Calculated properties

Ba2PaBi3 in Fddd; r2SCAN; theoretical Eg after N filling: 0.00 eV
ZrMnSi in No. 62; r2SCAN; theoretical Eg after N filling: 0.00 eV